| Formula | Symmetry | Case | Method | Remark | Result |
|---|---|---|---|---|---|
| Ta3NbC4 | Pm-3m | - | PBEsol | - | K0 339 GPa |
| SnGeSe2 | - | isolated sheet | HSE06 | doubtful: the k-points may have missed a band edge, or a crossing of bands | calculated lowest direct band-gap energy E_dir 1.691 eV |
| Fe9Ir3B4 | Pm | - | PBE | - | a-axis lattice constant 4.454 Å; unit cell dimension b 6.941 Å; cell parameter along the c axis 5.440 Å; conventional unit-cell parameter β 90.00 ° |
| geikielite (TiMgO3) | - | - | MACE-MPA-0 (machine-learned potential) | - | elastic tensor component C44 72.83 GPa |